Calculated properties

At the r²SCAN level, an isolated [100] wire in vacuum, 1.06 nm in diameter, of RhSi [P2_13] (32 atoms per unit cell, composition Rh16Si16) shows a mean relative bond-length change Δd/d_0 on relaxing the ideal bulk-truncated structure of -1.4 % and a maximum transverse internuclear separation d_max in the wire of 9.5 angstrom. At the r²SCAN level, an isolated [0001] wire in vacuum, 1 nm in diameter, of Os [P6_3/mmc] (24 atoms per period) (remark: magnetic here, unlike the bulk, perhaps spuriously) shows a mean relative bond-length change Δd/d_0 on relaxing the ideal bulk-truncated structure of -1.8 % and a maximum transverse internuclear separation d_max in the wire of 8.0 angstrom. At the PBEsol level, an isolated [111] wire in vacuum, 0.56 nm in diameter, of Co [Fm-3m] (14 atoms per period) shows a mean relative bond-length change Δd/d_0 on relaxing the ideal bulk-truncated structure of -3.6 % and a maximum transverse internuclear separation d_max in the wire of 4.8 angstrom. According to r²SCAN, a free-standing 0.82 nm diameter [100] nanowire of RhAl [Pm-3m] (12 atoms per repeat, as Al6Rh6) has a mean relative bond-length change Δd/d_0 on relaxing the ideal bulk-truncated structure of -1.9 % and a maximum transverse internuclear separation d_max in the wire of 7.2 angstrom. According to r²SCAN, an isolated [111] wire in vacuum, 1.24 nm in diameter, of Nb [Im-3m] (19 atoms per period) (remark: magnetic here, unlike the bulk, perhaps spuriously) has a mean relative bond-length change Δd/d_0 on relaxing the ideal bulk-truncated structure of -2.1 % and a maximum transverse internuclear separation d_max in the wire of 10.3 angstrom. According to r²SCAN, an isolated [111] wire in vacuum, 1.07 nm in diameter, of NiAl [Pm-3m] (38 atoms per unit cell, composition Al19Ni19) has a mean relative bond-length change Δd/d_0 on relaxing the ideal bulk-truncated structure of -1.2 % and a maximum transverse internuclear separation d_max in the wire of 9.2 angstrom. At the r²SCAN level, an isolated [100] wire in vacuum, 1.56 nm in diameter, of Au [Fm-3m] (45 atoms per period) shows a mean relative bond-length change Δd/d_0 on relaxing the ideal bulk-truncated structure of -0.6 % and a maximum transverse internuclear separation d_max in the wire of 14.4 angstrom. At the r²SCAN level, an isolated [111] wire in vacuum, 1.33 nm in diameter, of IrAl [Pm-3m] (54 atoms per unit cell, composition Al27Ir27) (remark: magnetic here, unlike the bulk, perhaps spuriously) shows a mean relative bond-length change Δd/d_0 on relaxing the ideal bulk-truncated structure of -0.8 % and a maximum transverse internuclear separation d_max in the wire of 12.0 angstrom. At the r²SCAN level, an isolated [001] wire in vacuum, 1 nm in diameter, of TiSi2 [Fddd] (a < b < c setting, 48 atoms per wire unit cell, composition Ti16Si32) (remark: partly reconstructed from the ideal cut; magnetic here, unlike the bulk, perhaps spuriously) shows a mean relative bond-length change Δd/d_0 on relaxing the ideal bulk-truncated structure of 1.0 % and a maximum transverse internuclear separation d_max in the wire of 9.4 angstrom. According to r²SCAN, an isolated [111] wire in vacuum, 1.73 nm in diameter, of Ta [Im-3m] (37 atoms per period) (remark: magnetic here, unlike the bulk, perhaps spuriously) has a mean relative bond-length change Δd/d_0 on relaxing the ideal bulk-truncated structure of -1.5 % and a maximum transverse internuclear separation d_max in the wire of 15.7 angstrom. According to r²SCAN, an isolated [110] wire in vacuum, 0.44 nm in diameter, of Rh [Fm-3m] (3 atoms per period) (remark: the relaxation wasn't fully converged; magnetic here, unlike the bulk, perhaps spuriously) has a mean relative bond-length change Δd/d_0 on relaxing the ideal bulk-truncated structure of -3.7 % and a maximum transverse internuclear separation d_max in the wire of 2.4 angstrom. At the r²SCAN level, an isolated [110] wire in vacuum, 1.71 nm in diameter, of Mo [Im-3m] (65 atoms per period) shows a mean relative bond-length change Δd/d_0 on relaxing the ideal bulk-truncated structure of -1.4 % and a maximum transverse internuclear separation d_max in the wire of 15.9 angstrom. At the r²SCAN level, an isolated [110] wire in vacuum, 1.51 nm in diameter, of Ag [Fm-3m] (30 atoms per period) shows a mean relative bond-length change Δd/d_0 on relaxing the ideal bulk-truncated structure of -0.6 % and a maximum transverse internuclear separation d_max in the wire of 14.2 angstrom.